Calculated properties

1. InAg2Y, thin film exposing the (110) face, ca. 10 Å thick, outermost silver exchanged for cadmium: HSEsol density of states N(E) averaged over approximately EF ± 0.2 eV 0.319 states/eV per atom
2. Hf4SiP [P4/mcc], (101) face, 6.0 Å thick film: r2SCAN+SOC density of states N(E) averaged over approximately EF ± 0.2 eV 0.688 states/eV per atom
3. ZnV2N [R-3m]: optB88-vdW density of states N(E) averaged over approximately EF ± 0.2 eV 0.617 states/eV per atom, average Fermi velocity 3.079 10⁵ m/s
4. Pt2NbMg [P4/mmm], (110) face, 8.1 Å thick film: DFT-HSE06 density of states N(E) averaged over approximately EF ± 0.2 eV 0.529 states/eV per atom
5. PtCaAs [P-6m2], (11-20) face, 6.3 Å thick film: DFT (LDA) density of states N(E) averaged over approximately EF ± 0.2 eV 0.343 states/eV per atom
6. YSi2, (10-11) film, about 8 Å thick: N12 (remark: doubtful) density of states N(E) averaged over approximately EF ± 0.2 eV 0.352 states/eV per atom
7. ZnCuScMg [F-43m]: DFT-HSE06 density of states N(E) averaged over approximately EF ± 0.2 eV 0.424 states/eV per atom, average Fermi velocity 6.424 10⁵ m/s
8. YCo2Zn [R3m], (11-20) surface, 4.0 Å film: DFT-PBEsol density of states N(E) averaged over approximately EF ± 0.2 eV 1.068 states/eV per atom, spin polarization P close to the Fermi level -24.65 %, maximum spin magnetic moment on a single atom 1.171 Bohr magnetons